Computed values

* freestanding (111)-oriented Hf0.5Zr0.5O2 thin film 4 cation layers thick, cut from the ferroelectric orthorhombic Pca2_1 phase, polar along c, Hf and Zr ordered in alternate layers, positive face with 4 adsorbed H2O minus 1 H⁺, negative face with 4 adsorbed H2O plus 1 H⁺, all per 45 Å²: LDA on r2SCAN+rVV10 geometries (remark: not checked against measurements; some molecules are loosely bound and turn easily; sensitive to the arrangement of H) vacuum level on the side the polarization points toward minus that on the opposite side 0.93 eV
* a free-standing (001) film of 6 cation layers cut from polar orthorhombic (Pca21) HfO2, polar axis c, with 1 H2O taken up on each face per 26 Å² cell, faces named by its polarization as cut: LDA on r2SCAN+rVV10 geometries (remark: not checked against measurements; the film left that phase as it relaxed, and what it became depends on the search; sensitive to the arrangement of H) vacuum level on the side the polarization points toward minus that on the opposite side -0.46 eV